DFT results

formula & symmetry & system & theory & result & observed \\
\hline
B2 nickel monoaluminide & #221 & -1.6% uniaxial strain along [001] & PBEsol & density of states within about 0.2 eV of the Fermi energy 0.410 states/eV per atom; average band velocity magnitude at EF 7.407 10⁵ m/s; energy relative to the unstrained structure 0.886 meV atom⁻¹; σ_uniaxial (tensile > 0) -1.688 GPa & - \\
TiHfCN & #123 & -0.8% biaxial strain in the (100) plane & LAK & density of states within about 0.2 eV of the Fermi energy 0.282 states/eV per atom; average band velocity magnitude at EF 7.001 10⁵ m/s & - \\
chromium molybdenum nitride CrMoN₂ & #166 & on the lattice of CrNbN2 & LDA & density of states within about 0.2 eV of the Fermi energy 0.723 states/eV per atom; average band velocity magnitude at EF 3.772 10⁵ m/s; spin polarisation near the Fermi level 18.77 %; largest atomic spin magnetic moment 2.135 μ_B & - \\
Fe₃Ni₂ intermetallic & #123 & +0.75% biaxial strain in the (100) plane & PBE & density of states within about 0.2 eV of the Fermi energy 0.695 states/eV per atom; spin polarisation near the Fermi level -41.97 %; largest atomic spin magnetic moment 2.655 μ_B; energy relative to the unstrained structure 1.458 meV atom⁻¹; avg. in-plane stress (+ = tension) 2.902 GPa & unstrained Fe0.6Ni0.4 (alloy, Fm-3m): ordered moment 2.44 μB (polycrystal, for Fe, 298 K, disordered, neutron scattering) \\
MgAgZnPb intermetallic & #216 & - & PBE & density of states within about 0.2 eV of the Fermi energy 0.457 states/eV per atom; average band velocity magnitude at EF 10.98 10⁵ m/s & - \\
CoNi6Cu & P4/mmm & - & PBE & density of states within about 0.2 eV of the Fermi energy 1.149 states/eV per atom; spin polarisation near the Fermi level -70.79 %; largest atomic spin magnetic moment 1.771 μ_B & - \\
lithium niobium fluoride LiNbF₃ & #194 & - & PBEsol & density of states within about 0.2 eV of the Fermi energy 1.228 states/eV per atom; polycrystalline shear modulus in the Voigt-Reuss-Hill approximation 6.74 GPa; modulus of elasticity (Hill average) 19.40 GPa; single-crystal elastic constant C11 56.43 GPa; single-crystal elastic constant C12 44.38 GPa; single-crystal elastic constant C13 39.38 GPa & - \\
LiIrIn₂ intermetallic & #225 & - & LDA & density of states within about 0.2 eV of the Fermi energy 0.354 states/eV per atom; average band velocity magnitude at EF 9.126 10⁵ m/s; polycrystalline shear modulus in the Voigt-Reuss-Hill approximation 44.10 GPa; modulus of elasticity (Hill average) 118.6 GPa; single-crystal elastic constant C11 151.7 GPa; single-crystal elastic constant C12 115.7 GPa & - \\